Computed values

With ωB97M-V//ωB97X-D3(BJ), we obtain for gaseous CH3NC(CH3)CHC(CH3)N (remark: not checked against measurements) an adiabatic ionization energy (the cation is rearranged) of 5.41 eV.

With ωB97M-V//ωB97X-D3(BJ), we obtain for gaseous CH3SiCl2SiCl2 (remark: not checked against measurements) an adiabatic ionization energy of 7.17 eV.

With ωB97M-V//ωB97X-D3(BJ), we obtain for gaseous NiMe2 (name: dimethylnickel) (remark: not checked against measurements; a ground state's spin is unsure) an adiabatic ionization energy of 7.70 eV and an adiabatic electron affinity of 1.61 eV.

With PBE0-D3(BJ)//ωB97X-D3(BJ), we obtain for gaseous tBuBr (name: tert-butyl bromide) (remark: not checked against measurements) an adiabatic ionization energy (the cation is in loosely held pieces) of 9.43 eV, an adiabatic electron affinity (the anion is in loosely held pieces) of 0.70 eV and an anion vertical detachment energy (the anion is in loosely held pieces) of 2.91 eV.

Calculations on gaseous C2F5 (name: pentafluoroethyl radical) with r²SCAN-D4//ωB97X-D3(BJ) yield an adiabatic ionization energy of 9.31 eV.

With r²SCAN-D4//ωB97X-D3(BJ), we obtain for gaseous MnF3 (name: manganese trifluoride) (remark: not checked against measurements) an adiabatic ionization energy of 11.15 eV, a vertical electron affinity of 1.98 eV, an adiabatic electron affinity of 2.87 eV and an anion vertical detachment energy of 4.07 eV.

Calculations on gaseous HfCl3(NHMe2) (name: trichloro(dimethylamine)hafnium) with ωB97M-V//ωB97X-D3(BJ) (remark: not checked against measurements) yield an adiabatic ionization energy of 5.56 eV.

Calculations on gaseous Ga(CH2Ph)Cl2 (name: (benzyl)dichlorogallium) with r²SCAN-D4//ωB97X-D3(BJ) (remark: not checked against measurements) yield an adiabatic ionization energy of 8.23 eV, an adiabatic electron affinity of 1.53 eV and an anion vertical detachment energy of 2.60 eV.

With ωB97M-V//ωB97X-D3(BJ), we obtain for gaseous MoO(NEtMe) (name: (ethylmethylamido)oxomolybdenum) (remark: not checked against measurements) an adiabatic ionization energy of 7.05 eV.

Calculations on gaseous c-C6H12 (name: cyclohexane) with r²SCAN-D4//ωB97X-D3(BJ) yield an adiabatic ionization energy of 9.24 eV.

Calculations on gaseous CuFCl (name: chlorofluorocopper) with r²SCAN-D4//ωB97X-D3(BJ) (remark: not checked against measurements; an electronic state is unsure; a ground state's spin is unsure) yield an adiabatic ionization energy of 11.51 eV.

Calculations on gaseous MnI2 (name: manganese diiodide) with r²SCAN-D4//ωB97X-D3(BJ) (remark: not checked against measurements) yield an adiabatic ionization energy of 9.31 eV and an adiabatic electron affinity of 1.49 eV.

With ωB97M-V//ωB97X-D3(BJ), we obtain for gaseous Rh(CO)(NH3) (name: ammine(carbonyl)rhodium) (remark: not checked against measurements; a ground state's spin is unsure) an adiabatic ionization energy of 6.77 eV.

With ωB97M-V//ωB97X-D3(BJ), we obtain for gaseous AlH(NMe2)2 (name: bis(dimethylamido)hydridoaluminium) (remark: not checked against measurements) an adiabatic ionization energy of 7.72 eV.

Calculations on gaseous Ru(Me-amd) (name: (N,N'-dimethylacetamidinato)ruthenium) with ωB97M-V//ωB97X-D3(BJ) (remark: not checked against measurements; a ground state's spin is unsure) yield an adiabatic ionization energy of 5.75 eV, a vertical electron affinity of 0.31 eV and an adiabatic electron affinity of 0.45 eV.

With ωB97M-V//ωB97X-D3(BJ), we obtain for gaseous GeMe2(acac) (name: (acetylacetonato)dimethylgermanium) (remark: not checked against measurements) an adiabatic ionization energy of 5.06 eV.

Calculations on gaseous GaMe2(NHtBu) (name: (tert-butylamido)dimethylgallium) with r²SCAN-D4//ωB97X-D3(BJ) (remark: not checked against measurements) yield an adiabatic ionization energy of 7.42 eV.

With B2GP-PLYP-D3(BJ)//ωB97X-D3(BJ), we obtain for gaseous AsCl2Br (name: bromodichloroarsine) (remark: not checked against measurements) an adiabatic ionization energy of 10.09 eV, a vertical electron affinity of 0.32 eV, an adiabatic electron affinity of 1.88 eV and an anion vertical detachment energy of 3.80 eV.

With r²SCAN-D4//ωB97X-D3(BJ), we obtain for gaseous SiFCl (name: chlorofluorosilylene) an adiabatic ionization energy of 9.81 eV.

With B2GP-PLYP-D3(BJ)//ωB97X-D3(BJ), we obtain for gaseous CrO3 (name: chromium trioxide) (remark: this method's mean absolute error is over its lab check's limit; the double hybrid and the other functionals disagree; spin-contaminated; an electronic state is unsure) an adiabatic ionization energy of 14.86 eV.

With r²SCAN-D4//ωB97X-D3(BJ), we obtain for gaseous MoI5 (name: molybdenum pentaiodide) (remark: not checked against measurements; a ground state's spin is unsure) an adiabatic ionization energy (the cation is rearranged) of 7.90 eV.

Calculations on gaseous GeH(NH3) (name: amminehydridogermanium) with ωB97M-V//ωB97X-D3(BJ) (remark: not checked against measurements) yield an adiabatic ionization energy of 6.25 eV.

Calculations on gaseous ZnPh2 (name: diphenylzinc) with r²SCAN-D4//ωB97X-D3(BJ) (remark: not checked against measurements) yield an adiabatic ionization energy of 8.23 eV.

Calculations on gaseous GeFI (name: fluoroiodogermylene) with PBE0-D3(BJ)//ωB97X-D3(BJ) (remark: not checked against measurements) yield an adiabatic ionization energy of 9.38 eV and an adiabatic electron affinity of 1.45 eV.

With ωB97M-V//ωB97X-D3(BJ), we obtain for gaseous SiH(OiPr) (name: hydrido(isopropoxo)silicon) (remark: not checked against measurements) an adiabatic ionization energy of 8.21 eV.

Calculations on gaseous NiO2 (name: nickel dioxide) with r²SCAN-D4//ωB97X-D3(BJ) (remark: a ground state's spin is unsure) yield an adiabatic ionization energy of 10.45 eV.

With B2GP-PLYP-D3(BJ)//ωB97X-D3(BJ), we obtain for gaseous Nb(NH2)5 (name: pentaamidoniobium) (remark: not checked against measurements) an adiabatic ionization energy of 7.50 eV, an adiabatic electron affinity of 0.56 eV and an anion vertical detachment energy of 1.07 eV.

Calculations on gaseous GeH3(SiH3) (name: (silyl)germane) with B2GP-PLYP-D3(BJ)//ωB97X-D3(BJ) (remark: not checked against measurements) yield an adiabatic ionization energy of 9.35 eV.

Calculations on gaseous GaMe2Br (name: bromodimethylgallium) with ωB97M-V//ωB97X-D3(BJ) (remark: not checked against measurements) yield an adiabatic ionization energy of 9.31 eV, an adiabatic electron affinity of 0.50 eV and an anion vertical detachment energy of 1.55 eV.

Calculations on gaseous WEtF4 (name: ethyltetrafluorotungsten) with ωB97M-V//ωB97X-D3(BJ) (remark: not checked against measurements) yield an adiabatic ionization energy of 8.31 eV.

Calculations on gaseous Ga(CH2tBu)Cl2 (name: dichloro(neopentyl)gallium) with B2GP-PLYP-D3(BJ)//ωB97X-D3(BJ) (remark: not checked against measurements) yield an adiabatic ionization energy of 9.46 eV, an adiabatic electron affinity of 1.11 eV and an anion vertical detachment energy of 2.29 eV.

With ωB97M-V//ωB97X-D3(BJ), we obtain for gaseous C4F5 (SMILES F[C]1C(F)=C(F)C1(F)F) (remark: not checked against measurements) an adiabatic ionization energy of 8.00 eV.